Simulation summary

When 2H-AuAlO2 is calculated with r2SCAN meta-GGA, the electron effective mass for density of states calculations is 0.73 mₑ, the valence-band DOS effective mass is 5.65 mₑ, the smallest vertical gap to the next band up among states near the conduction band edge is 1.45 eV, the lightest principal electron mass is 0.29 mₑ, the electron effective mass in the heaviest direction is 1.23 mₑ and the absolute CBM offset between spin channels is 0.00 eV. When InAlO3 (space group P63/mmc) is calculated with r2SCAN+rVV10, the electron effective mass for density of states calculations is 0.29 mₑ, the valence-band DOS effective mass is 6.22 mₑ, the smallest vertical gap to the next band up among states near the conduction band edge is 1.47 eV, the lightest principal electron mass is 0.29 mₑ, the electron effective mass in the heaviest direction is 0.31 mₑ and the absolute CBM offset between spin channels is 0.00 eV.